* rhombohedral Ga6PdRuBa2 (space group R-3m, no. 166): r2SCAN interband imaginary permittivity ε″ at 3 eV 15, interband imaginary permittivity ε″ at 5 eV 5.9
* orthorhombic Pd4Sr2Si3 (space group Cmce, no. 64): r2SCAN interband imaginary permittivity ε″ at 0.5 eV 58, interband imaginary permittivity ε″ at 0.75 eV 44, interband imaginary permittivity ε″ at 1 eV 34, interband imaginary permittivity ε″ at 1.25 eV 26, interband imaginary permittivity ε″ at 1.5 eV 22, interband imaginary permittivity ε″ at 2 eV 14
* orthorhombic CuRh2La2Ge3 (space group Amm2, no. 38): r2SCAN interband imaginary permittivity ε″ at 3 eV 12, interband imaginary permittivity ε″ at 5 eV 8.7
* monoclinic TaZr2C2 (space group C2/c, no. 15): r2SCAN interband imaginary permittivity ε″ at 0.5 eV 43, interband imaginary permittivity ε″ at 0.75 eV 32, interband imaginary permittivity ε″ at 1 eV 23, interband imaginary permittivity ε″ at 1.25 eV 19, interband imaginary permittivity ε″ at 1.5 eV 17, interband imaginary permittivity ε″ at 2 eV 15